First-principles data

crystal; system; method; remark; result
hydrogen-passivated (2×1) reconstruction of the silicon (001) surface, outside the reaction site; reaction Si3H8(g) → SiH(SiH3)2* + H* (dissociative adsorption) at the two atoms of one dimer (bare Ge and bare Ge), 2.36 nm² simulation cell; transition-state theory on HSE06-D3(BJ)//r2SCAN+rVV10; r2SCAN+rVV10 missed its lab check on barriers; "log10 of the rate constant of crossing the barrier in s⁻¹ (from the adsorbed state, 800 °C) 9.9; log10 of the rate constant of crossing the barrier in s⁻¹ (from the adsorbed state, 1000 °C) 10.3"
Na adatom on free-standing single-layer hexagonal BN with a four-atom vacancy (one N plus its three nearest neighbours) whose 6 rim atoms are singly H-terminated; adsorbed state, 74-atom supercell of the sheet; r2SCAN+rVV10; -; "highest filled level relative to the vacuum (on the atom's side) -3.15 eV; lowest empty level relative to the vacuum (on the atom's side) -2.02 eV"
vacancy-compensated Ge-doped rocksalt Al0.67Sc0.33N (Ge on 18.8% and vacancies on 6.25% of all cation sites); cell and ions relaxed to zero stress, single Al20Sc16Ge9N48 SQS cell; r²SCAN; not checked against measurements; lattice constant a 4.262 Å
gaseous SnF4(NMe3); name: tetrafluoro(trimethylamine)tin; ωB97M-V//ωB97X-D3(BJ); not checked against measurements; "vertical ionization energy 11.43 eV; adiabatic ionization energy (the cation is in loosely held pieces) 8.98 eV; vertical electron affinity 0.04 eV; adiabatic electron affinity 1.43 eV; anion vertical detachment energy 2.95 eV"
N2O on Ru(0001) with preadsorbed ethylbenzene (1.3 molecules/nm²); 1.59 nm² cell, PhEt: ethylbenzene; optB88-vdW//rev-vdW-DF2; the same calculation in rev-vdW-DF2 missed its lab check on clean surfaces; adsorption energy (negative if bound) -1.45 eV
spinel CuZr2S4; r2SCAN-optimized geometry; HSE06 + Boltzmann transport with a constant mean free path; not checked against measurements; "transverse orbital magnetoresistance Δρ/ρ (averaged over three axes, with field times mean free path at 100 T nm) 0.53 %; transverse orbital magnetoresistance Δρ/ρ (averaged over three axes, with field times mean free path at 1000 T nm) 18 %; longitudinal orbital magnetoresistance Δρ/ρ (averaged over three axes, with field times mean free path at 100 T nm) 0.043 %; longitudinal orbital magnetoresistance Δρ/ρ (averaged over three axes, with field times mean free path at 1000 T nm) 1.1 %"
gaseous SiMe2F(NHSiMe3)⁺; doublet, cation of: fluorodimethyl(trimethylsilylamino)silane; ωB97X-D3(BJ); -; "Hirshfeld charge on the central Si atom 0.54 e; Hirshfeld charge on each methyl ligand 0.03 e; Hirshfeld charge on the F atom -0.16 e; Hirshfeld charge on the trimethylsilylamido ligand 0.56 e; Hirshfeld spin population on the central Si atom 0.04; Hirshfeld spin population on each methyl ligand 0.04"
clean Mo(110) surface; "reaction MoO2Cl2 → MoO2Cl* + Cl* at a full inhibitor layer of benzaldehyde (bound by benzaldehyde → C7H5O* + ½ H2; 2.0 per nm²), 1.54 nm² slab cell, gas phase at 10 Pa"; transition-state theory on optB88-vdW//r2SCAN+rVV10; "not checked against measurements; the inhibitors move aside, over an unknown barrier; the product can fall back, so it assumes a further step that takes 1 s; with estimated vibrations"; "log10 of the net rate per site in s⁻¹, ignoring competing reactions (250 °C) -8.0; log10 of the net rate per site in s⁻¹, ignoring competing reactions (400 °C) -6.3; log10 of the net rate per site in s⁻¹, ignoring competing reactions (550 °C) -6.4"
gaseous MnCl3; -; PBE0-D3(BJ); -; "shortest Mn-Cl distance (centre to ligand) 2.120 Å; longest Mn-Cl distance (centre to ligand) 2.136 Å; intrinsic atomic orbital charge on the central Mn 1.35 e; Bader charge on the central Mn 1.53 e"
gas-phase dissociative ionization e⁻ + Zr(NEtMe)2 → Zr(NEtMe) + NEtMe⁺ (rearranged) + 2 e⁻; -; B2GP-PLYP-D3(BJ)//ωB97X-D3(BJ); "not checked against measurements; a ground state's spin is unsure"; thermochemical threshold energy at 0 K 9.07 eV
the gas-phase dissociative ionization e⁻ + BCl2(NH3) → BCl2 + NH3⁺ + 2 e⁻; -; r2SCAN-D4//ωB97X-D3(BJ); not checked against measurements; thermochemical threshold energy at 0 K 11.03 eV
Nb at the Cu(111)/β-Si3N4(0001) coincidence interface; 1 solute per 0.50 nm², 9:1 surface unit cell match, twist angle 0°, Si3N4 strain -0.3% and -0.3%; RPBE; "not checked against measurements; an idealized interface, with no sites tried inside the Si3N4"; segregation energy from a substitutional site in bulk Cu (negative if bound) (most stable site) -0.76 eV
Ag in place of one Ta atom 3.3 Å below the Si-terminated TaSi2(10-12) surface; -; r2SCAN+rVV10 on rescaled rev-vdW-DF2 geometries; the same calculation in rev-vdW-DF2 missed its lab check on pure metals; "substitution energy (Ag taken from solid Ag, Ta returned to solid Ta) 3.61 eV; segregation energy (from the like site 4.2 Å deep, negative if this site is favored) -0.46 eV"
gas-phase dissociative electron attachment e⁻ + SiMe3(O2CH) → SiMe2(O2CH)⁻ (rearranged) + CH3; -; ωB97M-V//ωB97X-D3(BJ); not checked against measurements; thermochemical threshold energy at 0 K 2.49 eV
the reaction CH2C(C)CHCHC* → CHCHC* + CH2CC* on Sc/Si-terminated ScSi(010) (axes c < a < b); -; harmonic transition-state theory on RPBE//rev-vdW-DF2; -; "log10 of the forward rate constant in s⁻¹ (200 °C) -0.7; log10 of the forward rate constant in s⁻¹ (300 °C) 1.7; log10 of the forward rate constant in s⁻¹ (400 °C) 3.5; log10 of the backward rate constant in s⁻¹ (300 °C, per site at unit coverages) 1.4"
amorphous-phase In2O3; "In atom (neighbours O at 2.13, 2.13, 2.13, 2.15 and 2.21 Å; nearest metal In at 3.16 Å; 2.47 Å from the defect) at an O vacancy (charge +2; the missing O was bonded to 3 In; nearest metals In at 2.5 Å, In at 2.9 Å, In at 3.2 Å, In at 3.6 Å and In at 3.8 Å)"; r²SCAN; "not checked against measurements; a learned potential made the glass; includes a lasting rearrangement of the glass; without the cell's charged background, about 0.2 eV higher per unit of positive charge; with the core hole its sign may differ"; "initial-state In 1s binding-energy shift (relative to its element's mean in the defect-free film) 0.42 eV; initial-state In 1s binding-energy shift (relative to the same atom without the defect) 0.38 eV"